Computed values

Crystal & System & Method & Remark & C_Q(⁷¹Ga) [MHz] & EFG asymmetry parameter η \\
\hline
amorphous InGaZnO4 of low density (5.53 g/cm³) & Ga atom (neighbours O at 1.84, 1.86 and 1.89 Å; H at 1.65 Å; nearest metal Zn at 2.86 Å; 1.65 Å from the defect) at an O vacancy holding two H (charge 0; as two H on metals; the missing O was bonded to 1 In and 2 Ga; nearest metals Ga at 1.6 Å, In at 2.2 Å, Ga at 2.5 Å, Zn at 2.9 Å and Ga at 3.6 Å) & HSE06 on r²SCAN geometries & such values missed their lab check; a learned potential made the glass & -9.5 & 0.72 \\